DFT results

When CdGa2O4 (I-4) (at 4 GPa) is calculated with r2SCAN, the hole mass (harmonic mean over directions) is 0.851 m_e.